crystal, symmetry, functional, lowest zone-centre optical mode frequency [cm-1], highest optical phonon frequency for q → 0 including the nonanalytic term [cm-1], Pekar factor 1/ε_∞ − 1/ε_0
defect chalcopyrite ZnGa2Se4, I-4, r2SCAN+rVV10, 82, 277, 0.0441